Task: estimate the MACE-MPA-0 (machine-learned potential) result for orthorhombic Y2Co4AlGa3 in #38.
Answer: average volume per atom 16.4 Å³/atom

Task: estimate the GGA-PBEsol result for hexagonal YZnGa in #186 (under 8 GPa).
Answer: average volume per atom 17.8 Å³/atom